Calculations on the CuScSb (110) surface in F$\bar{4}$3m with DFT-r2SCAN yield a surface energy of 0.8 J m⁻².
With r²SCAN+rVV10, we obtain for the (12-32) surface of RaTiO3 in R3m a surface energy of 1.1 J m⁻².